{"formula": "inverse Heusler Mn2FeAl", "sg": "F-43m", "xc": "DFT-PBEsol", "remark": "doubtful", "elastic constant C12 [GPa]": 145.6, "elastic constant C44 [GPa]": 121.7, "largest spin moment on one atom [μB]": 2.290, "Poisson's ratio (Hill average)": 0.299, "longitudinal speed of sound in a polycrystal [km/s]": 6.322, "transverse speed of sound in a polycrystal [km/s]": 3.384}
{"formula": "GaAlNP", "sg": "Pmn2_1", "xc": "DFT-HSE06", "theoretical widest gap near the Fermi level [eV]": 0.462, "theoretical gap between filled and empty levels [eV]": 0.462}
{"formula": "In6P5As", "sg": "Pm", "case": "arsenic-site tin, 1 in 4", "xc": "DFT (LDA)", "remark": "doubtful: it includes the strain energy of another functional's geometry", "substitution energy [eV]": 1.54}
{"formula": "SrRu2SiP", "sg": "I4mm", "case": "ruthenium-site copper, 1 in 10", "xc": "DFT-PBEsol", "density of states within about 0.4 eV of the Fermi level [states/eV per atom]": 0.384}
{"formula": "gallium selenide", "sg": "P-6m2", "case": "selenium-site beryllium (site 1 of 2), 1 in 16", "xc": "rVV10", "remark": "doubtful", "substitution energy [eV]": 3.59}
{"formula": "strontium pyroniobate", "sg": "C2/m", "case": "neutral oxygen vacancy (2-fold site), 33-atom cell", "xc": "DD-r2SCANH", "theoretical widest gap near the Fermi level [eV]": 4.990, "theoretical gap between filled and empty levels [eV]": 4.990, "experiment": "undoped Sr2Nb2O7 ((110) layered perovskite, Cmc21): band gap = 4.1 eV"}
{"formula": "(100)-oriented Mg2HfGa5 surface", "sg": "I4/mmm", "case": "6.0 Å film", "xc": "DFT-r2SCAN", "density of states within about 0.2 eV of the Fermi level [states/eV per atom]": 0.530}
{"formula": "Ag2MnI4", "sg": "P-42m", "case": "manganese-site copper, 1 in 4", "xc": "optPBE-vdW", "largest spin moment on one atom [μB]": 4.210}